{"compound": "HfO2-on-silicon system with (001) substrate orientation", "system": "added Sb atom (bonded to 3 Si at 2.55 to 2.65 Å and 1 Hf at 3.34 Å; 0.3 Å into the Si from the interface) at a Si dangling bond (backed by three Si) with Sb in place of the Si (charge 0; 0.3 Å into the Si from the interface) in a stack", "method": "HSE06 ΔSCF", "remark": "atoms' shifts narrowly missed their lab check; one small model of the interface", "difference of the Sb 3d binding energy from that of gaseous SbH3 (the solid's counted from the valence band maximum of Si, and the gas's from the vacuum level) [eV]": -7.99}